Simulation summary

| Compound | Symmetry | Functional | Bulk modulus K [GPa] |
|---|---|---|---|
| Zr$_{6}$O$_{11}$ | Pmm2, orthorhombic | r2SCAN | 173 |